First-principles data

Within DFT (PBE), MoO6W [P4cc] (-0.5% (001) biaxial strain) (remark: doubtful) is found to have a hole effective mass (harmonic mean over directions) of 1.220 m0.
Within PBEsol0, Al3InP4 [P3m1] is found to have a computed direct band gap of 3.061 eV.